DFT results

Au2SnSb (P-6m2) / r²SCAN / B0: 89 GPa
Ba2BiZnO6 (Fm-3m, cubic) / r²SCAN / shear modulus G: 42 GPa / Young's modulus (Y): 112 GPa
paraelectric LiNbO3 (R-3c) / the Bethe-Salpeter equation (on r²SCAN's bands, from G0W0's gap) / theoretical lowest dipole-allowed excitonic transition energy (using the G_0W_0 gap): 3.98 eV
NaMg2Bi2 (C2/m, monoclinic), wavelength: 633, thickness: 10 / r²SCAN+rVV10 / minimum plasma energy over polarizations: 0.49 eV / second-largest principal plasma energy ħω_p as a fraction of the largest: 0.12 / width of the transparency window above the lowest plasmon: 0.00 eV / reflectance R at λ = 633 nm: 51 % / Q_LSP (−ε′/ε″) at 633 nm: 0.00 / L*: 72
Bi12TiO20 (I23, cubic) / an independent-particle absorption spectrum (r²SCAN, shifted to HSE06's gap) / theoretical absorption onset relative to the band gap: 0.40 eV / birefringence Δn at 589 nm: 0.000 / refractive index at 589 nm: 2.40; vs expt.: refractive index = 2.7 (single crystal)
GdFeO3-type LaTiO3 / r²SCAN+U with independent particles and r²SCAN+U's gap / spread in the absorption edge across light polarizations: 0.26 eV / high-frequency dielectric constant ε∞ in the independent-particle approximation: 6.12 / linear absorption coefficient at a wavelength of 589 nm: 4.41 per μm / maximum theoretical power conversion efficiency (PCE) of a solar absorber layer 30 nm thick: 9.5 %
NiTi2O5 (C2/c, monoclinic) / r²SCAN+U / theoretical band gap: 2.77 eV
YIr(BO3)2 (R-3, rhombohedral) / r²SCAN / density: 6.28 g/cm^3 / energy relative to the most stable decomposition products: 90 meV atom⁻¹ / cohesive energy (E_coh): 6.52 eV/atom